Calculated properties

ordered Si0.5Ge0.5O2 (Cmmm), (001) biaxial strain, ε = -0.75% by HSE06@PBE => theoretical band gap 5.16 eV
In2Sb2SeTe5 (Cm) by PBE+D3(BJ) => density 6.606 g/cm³, mean distance to the nearest neighbour 2.913 Å, lattice constant a 19.61 Å, lattice constant b 4.205 Å, lattice constant c 7.308 Å, β of the conventional cell 96.85 °
InGa3Al2N6 (P3m1), (0001) biaxial strain, ε = -0.75% by DFT-PBEsol => theoretical smallest direct gap 0.988 eV
Ge5Si9 (R3m) by revTPSS (remark: doubtful: it includes the strain energy of another functional's geometry) => formation energy 0.03 eV/atom
Ga2NSb (P-4m2) by SevenNet-l3i5 (machine-learned potential) (remark: doubtful: it relaxed to a cell whose proportions differ from the given one's by over 8%) => elastic constant C11 68.77 GPa, elastic constant C12 34.76 GPa, elastic constant C13 42.53 GPa, elastic constant C33 66.64 GPa, elastic constant C44 0.18 GPa
Mg3Zn3W2N8 (Pm), (001) biaxial strain, ε = -1.5% by SevenNet-l3i5 (machine-learned potential) => volume 12.8 Å³/atom
NaLaPb2O6 (Amm2) by DFT-PBEsol => volume 15.1 Å³/atom
Pd3Bi2Te2 (R-3m) by DFT (LDA) => density of states within about 0.2 eV of the Fermi level 0.418 states/eV per atom